DFT results

At the DFT-r2SCAN level, Ge on Ta's site in amorphous TaN (mean over sites) (remark: not checked against measurements; a learned potential made the glass; some hops don't start from their lowest state; the glass settled further at some sites; some hops differ from the host atom's; sites were chosen for an easy hop of the host's atom) shows an impurity–vacancy binding energy with a neighboring V_Ta (positive values mean attraction) of -0.11 eV.

According to PBEsol ΔSCF on r2SCAN+rVV10 geometries, a surface O atom (bonded to H and 2 Al, and to Zr of the adsorbate; level with the adsorbate-free surface's top heavy atom) beside the adsorbed product of the step O-H* + O-Zr(NMe2)3* → (O)2Zr(NMe2)2* + HNMe2 (earlier: Zr(NMe2)4 binds at O-H and loses NMe2 as HNMe2) on hydroxylated α-Al2O3(0001), with 15.3 bridging OH per nm² (coverage 0.73 per nm²) (remark: its lab check passed, but had no case like this; the product may have lower forms) has an O 1s BE (vs. E_vac of the adsorbate-free surface, one-point calibration to experiment) of 536.14 eV and an O 1s core-level shift with respect to the substrate line of 1.80 eV.

At the scalar-relativistic LDA level, an isolated pair of neutral Pd atoms (lowest electronic state found, relative to the separate atoms) (remark: not checked against measurements) shows an interatomic potential at 0.35 Å of 8344.7 eV, an interatomic potential at 0.4 Å of 5714.8 eV, an interatomic potential at 0.45 Å of 4081.1 eV, an interatomic potential at 0.5 Å of 3014.5 eV, an interatomic potential at 0.6 Å of 1716.7 eV and an interatomic potential at 0.7 Å of 983.4 eV.

At the scalar-relativistic r2SCAN level, an isolated pair of neutral Zn and Sn atoms (lowest electronic state found) shows an E(HOMO) at a distance of 0.3 Å of -3.47 eV, an E(HOMO) at a distance of 0.35 Å of -1.60 eV, an E(HOMO) at a distance of 0.4 Å of -4.68 eV, an E(HOMO) at a distance of 0.45 Å of -7.13 eV, an E(HOMO) at a distance of 0.5 Å of -6.93 eV and an E(HOMO) at a distance of 0.6 Å of -6.34 eV.

At the HSE06 ΔSCF on r2SCAN+rVV10 geometries level, a C atom (in C7H11NZr; bonded to H, 2 C and Zr; one of 5 alike) of the adsorbed product of the step O-Zr(C5H5)(NMe2)2* + H → O-Zr(C5H5)(NMe2)* + HNMe2 (earlier: ZrCp(NMe2)3 binds at O-H and loses NMe2 as HNMe2) on low-cristobalite SiO2 (101) facet terminated by single silanols at 4.9/nm² (coverage = 0.61/nm2) (remark: not checked against measurements; the product may have lower forms) shows a core-level C 1s binding-energy shift (relative to C bonded to H, 2 C and Zr in gaseous ZrCp(NMe2)3) of -0.14 eV.

At the DFT-r2SCAN level, the hydrogen–tin complex (H_{i}–Sn_{Si}) in silicon (net spin moment: 1 μB for charge 0, 0 μB for charge -1) (remark: one charge is never the lowest (negative U); such values missed their lab check) shows an emission linewidth at 0 K for electron capture by the 0 charge state of 0.10 eV and an emission linewidth at 0 K for hole capture by the -1 charge state of 0.09 eV.

At the DFT-PBEsol level, tetragonal indium in I4/mmm, #139 (body-centred tetragonal structure, in tension along [100], other stresses relaxed) (remark: in r2SCAN the structure is unstable, or nearly so, even before it's strained; so low a stress is rough, and there may be a later peak) shows a true tensile stress at 1% strain of 0.16 GPa.

According to transition-state theory on optB88-vdW//r2SCAN+rVV10, tetrakis(dimethylamido)hafnium adsorbed on a full inhibitor layer of (dimethylamino)trimethylsilane (bound by SiMe3(NMe2) → SiC3H9* + C2H6N*; 1.3 per nm²), less one molecule per cell, on bare C54-TiSi2(001) (1.57 nm² cell, gas at 10 Pa) (remark: not checked against measurements; the inhibitors move aside, over an unknown barrier; the slab has a lower form; with estimated vibrations) has a log10 θeq of the intact molecule at 250 °C, neglecting reactions of 0.0.

At the rev-vdW-DF2//r2SCAN+rVV10 level, the reaction O-H* + MoOCl4 → O-MoOCl3* + HCl on NH2/OH/NH-terminated amorphous Si2N2O (1.7, 3.4 and 3.4 groups/nm², respectively) (surface cell area 1.18 nm²) (remark: not checked against measurements; its edge-sharing tetrahedra may be unusually reactive; one patch of a glass that a learned potential made; the slab has a lower form) shows an overall energy change of reaction from isolated reactants to isolated products of -0.41 eV.

At the scalar-relativistic r2SCAN level, an isolated pair of neutral F and Ir atoms (lowest electronic state found, relative to the separate atoms) (remark: not checked against measurements) shows an interatomic potential at 0.5 Å of 1022.2 eV, an interatomic potential at 0.6 Å of 550.6 eV and an interatomic potential at 0.7 Å of 305.4 eV.

According to DFT-r2SCAN, an In atom (with a share of the trapped electrons; neighbours O at 2.14, 2.19, 2.25, 2.32 and 2.40 Å; nearest metal Zn at 2.73 Å; 2.82 Å from the defect) at interstitial H (charge -1; as a hydroxyl; nearest metals Zn at 2.4 Å, Zn at 2.6 Å, In at 2.8 Å, In at 2.8 Å and In at 2.9 Å) in InGaZnO4 (amorphous) (remark: not checked against measurements; a learned potential made the glass; it may ionize in a larger cell; metals trap two of the electrons, and in HSE06 such forms are almost never as stable as charge +1; without the cell's charged background, about 0.2 eV higher per unit of positive charge; with the core hole its sign may differ) has an In 1s XPS binding energy shift (initial-state approximation) referenced to the mean of all In sites in the defect-free film of 0.03 eV and a defect-induced initial-state shift in the In 1s binding energy of the same atom of 0.19 eV.

According to HSE06 on r2SCAN geometries, an O atom (bonded to 1 In and 2 Zn at 1.90 to 1.99 Å) in amorphous In-Ga-Zn-O (In:Ga:Zn = 3:1:2) (undefected host, quenched structure no. 7) (remark: such values missed their lab check; a learned potential made the glass) has a nuclear quadrupole coupling constant C_Q of ¹⁷O of 3.91 MHz.

At the rev-vdW-DF2 level, Mo(C6H6)2 adsorbed on Mo(110) precovered with 4.6 O per nm² (1.75 nm² cell) shows an adsorbate net charge from Bader charge analysis of -0.55 e, a Δφ on adsorption of -1.00 eV and a highest unscaled harmonic adsorbate frequency ω_max of 3100 cm⁻¹.

At the DFT-r2SCAN level, an O vacancy holding one H in amorphous In2O3 (charge +1, with H bonded to In at 1.89 Å, In at 1.98 Å, and 2.74 Å from the nearest O) (remark: a learned potential made the glass; this method's wavenumbers just missed their lab check) shows a highest harmonic wavenumber of H of 1447 cm⁻¹ and a net charge on H by Bader partitioning of -0.47 e.

According to a collision-limit estimate on ωB97M(2)//PBE0-D3(BJ), the gas-phase reaction BPhCl2 → BCl2 + Ph (remark: not checked against measurements) has an upper-bound log10 k(p→∞) at 200 °C, with k in s⁻¹ of -36.2, an upper-bound log10 k(p→∞) at 300 °C, with k in s⁻¹ of -26.5 and an upper-bound log10 k(p→∞) at 400 °C, with k in s⁻¹ of -19.6.

According to transition-state theory on r2SCAN+rVV10, the reaction H* + H* → H2(g) (recombinative desorption) at neighbouring atoms of two dimers in one row (Ge-H and Ge-H) on otherwise clean Ge0.875Sn0.125(001)-2×1, strained to the lattice of Ge (−1.9%) (2.56 nm² cell) (remark: this method missed its lab check on barriers; a state with two lone dangling bonds may have a lower, spin-polarized form; one random arrangement of the alloy) has a decadic logarithm of the kinetic constant for passing over the barrier, k in s⁻¹, at 300 °C of 1.7, a decadic logarithm of the kinetic constant for passing over the barrier, k in s⁻¹, at 400 °C of 3.4 and a decadic logarithm of the kinetic constant for passing over the barrier, k in s⁻¹, at 500 °C of 4.6.

At the r2SCAN+rVV10 level, a Pca2_1 HfO2 (001) slab in vacuum (6 cation layers) (polar axis [001], positive face: F⁻ added, negative face: O → F, 1 each per 26 Å²) (remark: not checked against measurements) shows an interlayer relaxation between cation layers 1 and 2 relative to the bulk (numbered from the positive polar surface) of -5.5 %, an interlayer relaxation between cation layers 2 and 3 relative to the bulk (numbered from the positive polar surface) of -0.7 %, an interlayer relaxation between cation layers 3 and 4 relative to the bulk (numbered from the positive polar surface) of -0.6 %, an interlayer relaxation between cation layers 4 and 5 relative to the bulk (numbered from the positive polar surface) of 0.4 % and an interlayer relaxation between cation layers 5 and 6 relative to the bulk (numbered from the positive polar surface) of -1.0 %.

According to r2SCAN+rVV10, a full inhibitor layer of 1,2,4-triazole (bound by triazole → C2H2N3* + ½ H2) on bare (100) face of TiN (grafting density 5.6 molecules/nm², 1.78 nm² simulation cell) has a work function of 6.15 eV.

At the rev-vdW-DF2 level, the reaction SiI* → I* + Si* on Si-terminated Mo3Si(110) (remark: the saddle has no imaginary mode on a rigid slab; the saddle is mainly another motion than the bond's breaking) shows a breaking Si-I bond distance at the TS of 2.52 Å, a q_Bader(ads) at the TS of -0.19 e and a zero-point energy correction to the forward activation energy of -0.01 eV.

According to CCSD(T)//ωB97X-D3(BJ), the gas-phase reaction SiHCl3 + N2H4 → SiHCl2NHNH2 + HCl (remark: the same calculation in ωB97M-V missed its lab check on activation energies) has an activation enthalpy at 298 K relative to the separated reactants on the singlet surface of 40.2 kJ mol⁻¹.

At the r2SCAN+rVV10 level, the reaction Si-O + H2 → Si-H + H-O of one molecule with one Si-O bond in amorphous organosilicate dielectric (SiCOH) with a CH2 bridge fraction of 0.25 (model composition Si32C16O48H32) (product of attack on Si bonded to 3 O and 1 C at one representative 1.62 Å bond, displacing O bonded to 2 Si at 138° to that bond) (remark: the glass is a bond-switching model) shows a QTAIM charge of the attacked Si center of 3.02 e, an AIM charge on the departing oxygen atom of -1.49 e, an atoms-in-molecules (AIM) net charge of the molecule's attacking hydrogen of -0.68 e and an AIM charge on the hydrogen atom being transferred of 0.65 e.

According to transition-state theory with Eckart tunneling on PW6B95-D3(BJ)//ωB97X-D3(BJ), the gas-phase reaction Si(CH3)2(N(CH3)2)2 + Si(NH2)4 → Si(CH3)2(NH2)(N(CH3)2) + Si(NH2)3(N(CH3)2) (second reactant: a molecular model of an amino group; surface modeled: silicon nitride) (remark: not checked against measurements; one step's saddle wasn't found in DFT) has a log10 k at 100 °C (high-pressure limit, k in cm³ molecule⁻¹ s⁻¹) of -32.6, a log10 k at 200 °C (high-pressure limit, k in cm³ molecule⁻¹ s⁻¹) of -29.3, a log10 k at 300 °C (high-pressure limit, k in cm³ molecule⁻¹ s⁻¹) of -27.1 and a log10 k at 400 °C (high-pressure limit, k in cm³ molecule⁻¹ s⁻¹) of -25.5.

At the ωB97X-D3(BJ) level, gaseous HfH(vinyl)3 (name: hydridotrivinylhafnium) shows a r(Hf-H) (center to ligand) of 1.892 Å, a r(Hf-C) (center to ligand) of 2.176 Å, a C-Hf-C bond angle of 105 deg and a C–Hf–H angle of 114 deg.

At the HSE06-D3(BJ)//r2SCAN+rVV10 with a CCSD(T) cluster correction level, the etch step (*N)2(*NH)Ge(NH2) + HF(g) → (*N)2(*NH)GeF + NH3(g) (HF replacing NH2; Ge in place of the reacting Si atom) on (0001) surface of β-Si3N4 terminated by NH2 (6.0 nm⁻²) and NH (6.0 nm⁻²) (cell area 1.50 nm²) (remark: r2SCAN+rVV10 missed its lab check on barriers; a higher saddle may lie on the way; the saddle covers only a later part of the step) shows an activation energy from the adsorbed state of 1.08 eV and a ΔE‡ measured from the separated reactants of 0.45 eV.

At the RPBE//rev-vdW-DF2 level, the elementary step *CH3C(O)2CHC(CH3)O → *acac + *O over Rh(211) (acac: acetylacetonate) shows an activation barrier relative to the adsorbed reactant of 0.16 eV.

At the LAK ΔSCF on r2SCAN geometries level, a Pt atom (bonded to 9 Pt at 2.72 to 2.94 Å; in the electrode's outer plane) in a stack of monoclinic HfO2(010) between Pt(111) electrodes (remark: atoms' shifts narrowly missed their lab check; one small model of the interface) shows a Pt 4f core-level shift (CLS) with respect to the mean line inside the electrode of -0.47 eV.

According to transition-state theory on optB88-vdW//r2SCAN+rVV10, bis(cyclopentadienyl)dimethylhafnium adsorbed on hydroxylated monoclinic ZrO2(-111) facet bearing 4.5 bridging OH groups per square nanometer (surface cell area 1.33 nm²) (remark: not checked against measurements; includes a rearrangement of the surface) has an Arrhenius desorption activation energy of the intact molecule at 250 °C of 1.01 eV, a log10 of the rate constant for non-dissociative desorption in s⁻¹ at 150 °C of 5.9, a log10 of the rate constant for non-dissociative desorption in s⁻¹ at 250 °C of 8.3, a log10 of the rate constant for non-dissociative desorption in s⁻¹ at 350 °C of 9.8 and a log10 of the rate constant for non-dissociative desorption in s⁻¹ at 450 °C of 10.9.

At the DFT-r2SCAN level, a Zn atom (bonded to 5 O; 3.98 Å from the defect) at an O vacancy holding one H (charge -1; as H on metal; the missing O was bonded to 2 Ga and 1 Zn; nearest metals Zn at 1.6 Å, Ga at 1.8 Å, Zn at 3.0 Å, Ga at 3.2 Å and Zn at 3.3 Å) in non-crystalline Ga-Zn oxide of metal composition Ga:Zn = 1:2 (remark: such values missed their lab check; a learned potential made the glass; metals trap two of the electrons, and in HSE06 such forms are almost never as stable as charge +1) shows a ⁶⁷Zn quadrupole coupling constant (C_Q) of 16.4 MHz and a ηQ of 0.34.

At the DFT-r2SCAN level, O on N's site in a stack of amorphous HfO2 and amorphous SiO2 between TiN(001) electrodes with 1.7 more O per nm² (4.2 Å inside the electrode from interface 1 (with the amorphous HfO2), at a site bonded to 6 Ti, 8.6×10¹³ per cm²) (remark: one site in one model; only its sign was checked against measurements) shows a ΔΦB,n (> 0 when the effective work function increases) of 0.00 eV.

At the ωB97M-V//ωB97X-D3(BJ) level, the gas-phase dissociative electron attachment e⁻ + BF3(PMe3) → BF3⁻ + PMe3 (remark: not checked against measurements) shows a thermochemical threshold Eth(0 K) of 1.23 eV.

According to DD-RSH-CAM, a silicon-for-hafnium substitution (Si_{Hf}) in monoclinic HZO in P2_1, #4 (ordered alloy) (remark: this charge state isn't settled) has a d_min(Si–O), q = +4 of 1.67 Å, a distance of the Si atom from the lattice site, charge +4 of 0.77 Å, a d_min(Si–O), q = +2 of 1.66 Å, a distance of the Si atom from the lattice site, charge +2 of 0.57 Å, a d_min(Si–O), q = 0 of 1.73 Å and a distance of the Si atom from the lattice site, charge 0 of 0.27 Å.

At the DD-RSH-CAM level, C on Te's site in trigonal Te in P3121 (remark: an unsure finite-size correction; a charge may not be stable; this method missed its lab check on levels) shows a ZPL for capture of a valence-band hole (initial charge state -2) of 0.23 eV.